Computed values

crystal, space group, functional, result
Sr2Cu3InGe4, P-4m2, r²SCAN, wavelength of the dip in reflectivity 580 nm; reflectance R(λ_dip) 43 %
tetragonal Ti4AlGe7, "I-4m2, #119", r²SCAN, formation enthalpy -0.4 eV atom⁻¹
tetragonal Cs3Mn2Br7, "I4/mmm, #139", r2SCAN+U+rVV10, m_e* 0.43 m₀
cubic antiperovskite Na3OBr, -, r²SCAN, m_e* 0.34 m₀
orthorhombic Ga2SnTe4, "Cccm, #66", r2SCAN+rVV10, V_zz at the Ga nucleus 0.94 ×10²¹ V/m²; asymmetry parameter of the electric field gradient at Ga 0.90; unsigned quadrupole coupling constant (QCC) of Ga 3.87 MHz; highest Ga NQR frequency 2.18 MHz; V_zz at the Sn nucleus 2.93 ×10²¹ V/m²; asymmetry parameter of the electric field gradient at Sn 0.98
Cs2PtI2Br4, I4/mmm, r2SCAN+rVV10, calculated band-gap energy 0.8 eV
monoclinic SrEuI4, "P2/m, #10", r2SCAN+rVV10, unsigned quadrupole coupling constant (QCC) of Eu 45.0 MHz; highest Eu NQR frequency 13.5 MHz
orthorhombic VRu2Ir, "Ama2, #40", r²SCAN, average volume of vanadium atoms by Bader partitioning 8.8 Å³; average volume of ruthenium atoms by Bader partitioning 14.5 Å³; average volume of iridium atoms by Bader partitioning 16.5 Å³
NbNi12Sb3, P4/mmm, r²SCAN, C11 282 GPa; C12 145 GPa; C13 152 GPa; C33 261 GPa; C44 86.6 GPa; C66 95.1 GPa
C9H12BNO4, P21, r2SCAN+rVV10, V_zz at the B nucleus 3.01 ×10²¹ V/m²; asymmetry parameter of the electric field gradient at B 0.43; unsigned quadrupole coupling constant (QCC) of B 2.96 MHz; highest B NQR frequency 1.52 MHz; V_zz at the N nucleus 2.39 ×10²¹ V/m²; asymmetry parameter of the electric field gradient at N 0.38
orthorhombic CaYbZn4, "Imm2, #44", r²SCAN, N(E_F) with SOC 0.88 per eV per atom
orthorhombic Y5GeSe4, "Immm, #71", r²SCAN, E_F-referenced center of mass of the occupied Se 4p partial DOS -5.13 eV